Simulation summary

Task: estimate the HSE result for Ti4C3O (R-3m).
Answer: mean atomic volume 10.0 A^3/atom